Computed values

Calculations on TiCo2Ni6 in C2/m with r²SCAN yield an energy of formation of -0.11 eV/atom.
With r²SCAN, we obtain for HfOsSi in Ima2, no. 46 a states at the Fermi level per eV per atom of its element (Hf 5d) of 0.24, a states at the Fermi level per eV per atom of its element (Os 5d) of 0.36 and a states at the Fermi level per eV per atom of its element (Si 3p) of 0.088.
With r2SCAN+rVV10, we obtain for Cs3NaIn2Br6 in C2/m a distance to the next valence band of 0.13 eV.
With r2SCAN+rVV10, we obtain for Ag2ZnP2S6 in C2/c a volume of 20.4 Å³/atom.
Calculations on La₂Mg₃Ag in Pmm2, no. 25 with r²SCAN yield a states at the Fermi level of 0.72 per eV per atom.
With r²SCAN, we obtain for ZrIrAs in Imm2 a field gradient Vzz (As) of 2.41 ×10²¹ V/m², a field gradient's asymmetry (As) of 0.46, a quadrupole coupling size (As) of 18.1 MHz and a highest NQR line (As) of 9.39 MHz.
Calculations on LaNi2Rh3 in P6/mmm with r²SCAN yield a mean Bader charge (La) of 1.60 e, a mean Bader charge (Ni) of -0.07 e and a mean Bader charge (Rh) of -0.49 e.
With r2SCAN+rVV10, we obtain for C₃H₈NNaO₆S in P2₁/c, no. 14 an electron density of states mass of 16 m_e, an effective density of conduction states at 300 K of 1.6e+21 per cm³, a distance to the next conduction band of 0.00 eV, a hole mass of 2.3 m_e, a hole density of states mass of 5.8 m_e and an effective density of valence states at 300 K of 3.5e+20 per cm³.